First-principles data

With r2SCAN+rVV10, we obtain for a Hf dopant on a Sc site in monoclinic wolframite scandium niobate (1 in 4) an energy of substitution of 1.2 eV.
Calculations on a neutral Ge-on-Si antisite (site 2 of 5) in GeSi11 (space group P31m, trigonal) (36-atom cell) with HSE06 yield a calculated maximum bandgap in the neighbourhood of the Fermi energy of 0.950 eV and a calculated occupied-unoccupied gap of 0.950 eV.
Calculations on PbAl2ZrO6 (space group P-3m1, trigonal) with MACE-MPA-0 (machine-learned potential) yield a second-order elastic constant C44 of 84.90 GPa, a Poisson's ratio from the Hill-averaged bulk and shear moduli of 0.336, a longitudinal wave velocity of the polycrystalline aggregate of 5.808 km s⁻¹, a transverse elastic wave velocity in the polycrystal of 2.889 km s⁻¹ and a Debye temperature derived from elastic moduli of 416.1 K.
With r2SCAN+rVV10, we obtain for the (010) surface plane of NiPS (space group P21/c, monoclinic) (10.9 Å film) a calculated band gap of 0.0 eV.
With LDA, we obtain for the (11-20) surface plane of TlCdInBr6 (space group P312, trigonal) (3.5 Å film) a VBM depth below vacuum of 7.0 eV.
With r2SCAN, we obtain for the (110) surface plane of NiTeO4 (space group Imma, orthorhombic) (8.5 Å film) (remark: not the ground state) a VBM depth below vacuum of 6.2 eV.
With r2SCAN, we obtain for Mg2YCu2Ge2 (space group R-3m, rhombohedral) a ΔEf of -0.4 eV atom⁻¹.
With r2SCAN, we obtain for KZrSe2F (space group P21/m, monoclinic) (remark: doubtful) a CBM effective mass of 0.78 mₑ.
With MACE-MPA-0 (machine-learned potential), we obtain for Fe4NiAl5 (space group P4/mmm) a ΔEf of -0.4 eV atom⁻¹.
With HSE06, we obtain for an isolated sheet of WMoSTe3 (space group P21/m, monoclinic) (1 layer) an absorbed-to-incident intensity ratio I_abs/I0 at 589 nm (free-standing film) of 8.001 % and an absorbed-to-incident intensity ratio I_abs/I0 at 193 nm (free-standing film) of 14.62 %.
With PBEsol, we obtain for the (010) surface of Sr3Au2Ga4 (space group C2/m) (6.7 Å film) a surface energy per unit area of 0.9 J/m^2.
With mBEEF, we obtain for Ba3Sc4O9 (space group R-3m, rhombohedral) a calculated maximum bandgap in the neighbourhood of the Fermi energy of 4.162 eV and a calculated occupied-unoccupied gap of 4.162 eV.
Calculations on an isolated sheet of chromium selenide bromide (space group P3m1, trigonal) (2 layers) with rMS-RPBEl yield a net magnetization of 1.0 μ_B/atom.
Calculations on Ag3Pd2Sn (space group C2, monoclinic) with r2SCAN yield a mass per unit volume of 10.62 g cm⁻³, a mean nearest-neighbor separation of 2.800 Å, a unit-cell parameter a of 8.761 Å, a lattice parameter b of 5.105 Å, a unit-cell parameter c of 5.570 Å and a cell angle beta (conventional cell) of 124.7 degrees.
With HISS, we obtain for the (110) surface plane of YHf4Ru5 (space group P4/mmm, tetragonal) (9.1 Å film) a calculated band gap of 0.0 eV.
Calculations on the (010) surface plane of imiterite (Ag2HgS2) (space group P21/c, monoclinic) (7.9 Å film) with HSE06 yield a VBM depth below vacuum of 5.9 eV.
Calculations on a neutral Al-on-La antisite in La2Pd4AuAl3 (space group P-4m2, tetragonal) (40-atom cell, from the pure elements) with HSE06 (remark: doubtful: it includes the strain energy of another functional's geometry) yield a defect formation energy of 2.3 eV.
Calculations on La4RuCu3 (space group Pmm2, orthorhombic) with vdW-DF-cx yield a DOS within ~0.4 eV of EF of 0.867 states/eV per atom.
Calculations on Ba6AlGa3Ge2Si2 (space group P1, triclinic) with PBEsol yield a cell volume per atom of 30 Å³ per atom.
Calculations on Al substituting for Zn (4-fold site) in Ba3Zn4Si4 (space group C2/m) (1 in 12) with r2SCAN yield a unit-cell parameter a of 6.485 Å, a lattice parameter b of 25.07 Å, a unit-cell parameter c of 4.379 Å, an average of the 4 shortest interatomic distances from the doping site of 2.624 Å and a relative change in volume per atom of 0.154 %.
With MS0, we obtain for the (11-20) surface plane of MgBiO3 (space group R-3, rhombohedral) (5.6 Å film) a calculated band gap of 2.0 eV.
With PBEsol, we obtain for a N dopant on an O site (site 1 of 3) in SnGe3O8 (space group Cmmm, orthorhombic) (1 in 16) a total spin moment ms of the cell of 1 μ_B and a maximum spin magnetic moment on a single atom of 0.290 μ_B.
With HSE06, we obtain for the (100) surface plane of Cd3Zn2S2Te3 (space group Imm2, orthorhombic) (4.3 Å film) a surface energy per unit area of 0.2 J/m^2.
Calculations on an In dopant on a Si site (site 4 of 9) in Ge5Si9C2 (space group Pm, monoclinic) (1 in 18) with r2SCAN yield a unit-cell parameter a of 6.460 Å, a lattice parameter b of 3.721 Å, a unit-cell parameter c of 12.47 Å, an average of the 4 shortest interatomic distances from the doping site of 2.527 Å and a relative change in volume per atom of 1.707 %.